Formula	Space group	System	Functional	Spectral width of the emission at T = 300 K (e⁻ capture, initial q = 0) [eV]
orthorhombic AlSe5Sr2Tb	No. 36	Li_Sr, site 4a at 0 0.12 0	r2SCAN+rVV10 with HSE06 band edges	0.37